Crystal  Symmetry  System  Method  Average volume per atom [A^3/atom]
TiW2Al6  C222  -  r2SCAN  15.6
MnRu2Sb  Fm-3m  -  r2SCAN  14.9
Hf6AlGaN  F-43m  -  r2SCAN  18.3
B2 PdAl  Pm-3m  -1% uniaxial strain along [111]  rMS-RPBEl  14.2
CoIn2S4  I-4  -  PBEsol  22.8
CaCd5Se6  C2/m  -  PBEsol  22.8
LiLa2AgO2S2  P-4m2  -  r2SCAN  18.2
BeCaO2  I-42d  -  HSE06  10.2